Sn_Al at the Σ5 (310)[001] STGB of CsCl-type NiAl, X_Al substitutional at the GB, distance to GB plane 1.9 Å, one X atom per 0.78 nm²; DFT-r2SCAN (remark: not checked against measurements); segregation energy from a substitutional site in bulk NiAl (negative if bound) -0.54 eV